DFT results

formula, functional, "d_min(I–Mo), adsorbate I to surface Mo [angstrom]", longest I–B bond in the adsorbed species [angstrom]
BI3 on the (111) surface of molybdenum, rev-vdW-DF2, 2.84, 2.65